Compound  Symmetry  Case  Method  Bader charge of one B atom 3.1 Å from the defect center [e]  Bader charge of one B atom 3.2 Å from the defect center [e]  Mean Bader charge on 2 N atoms at 3.2 Å from the defect centre [e]  Bader charge of one N atom 3.5 Å from the defect center [e]  Bader charge of one N atom 3.6 Å from the defect center [e]  Bader charge of one B atom 5.1 Å from the defect center [e]
h-BN  P63/mmc  N on B's site next to O on N's site, at the measured lattice, charge -1  r2SCAN  2.21  2.21  -2.23  -2.21  -2.22  2.22